According to r2SCAN+rVV10, recoil-free γ-ray resonance absorption by tin-119 in SrSn4Te6 (space group P1, no. 1) has a site-averaged isomer shift δIS (CaSnO3 or SnO2 reference) of 3.07 mm/s.

According to r²SCAN, the 119Sn Mössbauer spectrum of RhAu3Sn6 (space group P21/c) has a site-averaged isomer shift δIS (CaSnO3 or SnO2 reference) of 2.33 mm/s.

According to r2SCAN+rVV10, recoil-free γ-ray resonance absorption by tin-119 in Rb3Np3SnSe8 (space group P2/m, no. 10) has a site-averaged isomer shift δIS (CaSnO3 or SnO2 reference) of 2.71 mm/s.

According to r²SCAN, the 119Sn Mössbauer spectrum of La2CoSn4 (space group Amm2) has a site-averaged isomer shift δIS (CaSnO3 or SnO2 reference) of 2.02 mm/s.

According to r2SCAN+rVV10, recoil-free γ-ray resonance absorption by tin-119 in CaSn2GeTe4 (space group P2/m, no. 10) has a site-averaged isomer shift δIS (CaSnO3 or SnO2 reference) of 3.65 mm/s.

According to r²SCAN, the 119Sn Mössbauer spectrum of Au2Sn3 (space group C2/m) has a site-averaged isomer shift δIS (CaSnO3 or SnO2 reference) of 2.51 mm/s.

At the r²SCAN level, the 119Sn Mössbauer spectrum of Co3Sn5Ge (space group C2/m) shows a site-averaged isomer shift δIS (CaSnO3 or SnO2 reference) of 2.24 mm/s.

According to r²SCAN, the 119Sn Mössbauer spectrum of ScZrSn2 (space group P2/c) has a site-averaged isomer shift δIS (CaSnO3 or SnO2 reference) of 1.84 mm/s.

At the r²SCAN level, the 119Sn Mössbauer spectrum of Pr3Mn4Sn4 (space group Immm) shows a site-averaged isomer shift δIS (CaSnO3 or SnO2 reference) of 1.72 mm/s.

At the r²SCAN level, the 119Sn Mössbauer spectrum of SrMgSn3 (space group I-4m2) shows a site-averaged isomer shift δIS (CaSnO3 or SnO2 reference) of 2.37 mm/s.

At the r²SCAN level, the 119Sn Mössbauer spectrum of LaMgRhSn2 (space group P4/nmm) shows a site-averaged isomer shift δIS (CaSnO3 or SnO2 reference) of 1.73 mm/s.

According to r²SCAN, recoil-free γ-ray resonance absorption by tin-119 in Y3PtSn3 (space group C2/m, no. 12) has a site-averaged isomer shift δIS (CaSnO3 or SnO2 reference) of 1.79 mm/s.

At the r²SCAN level, recoil-free γ-ray resonance absorption by tin-119 in La2Rh3AgSn4 (space group P-4m2, no. 115) shows a site-averaged isomer shift δIS (CaSnO3 or SnO2 reference) of 1.69 mm/s.

At the r²SCAN level, the 119Sn Mössbauer spectrum of Sr3CuSn3 (space group C2/m) shows a site-averaged isomer shift δIS (CaSnO3 or SnO2 reference) of 1.97 mm/s.

At the r²SCAN level, the 119Sn Mössbauer spectrum of La4PdSn8 (space group Pmm2) shows a site-averaged isomer shift δIS (CaSnO3 or SnO2 reference) of 2.13 mm/s.

At the r²SCAN level, recoil-free γ-ray resonance absorption by tin-119 in LaAg2Sn2 (space group C2/m, no. 12) shows a site-averaged isomer shift δIS (CaSnO3 or SnO2 reference) of 2.01 mm/s.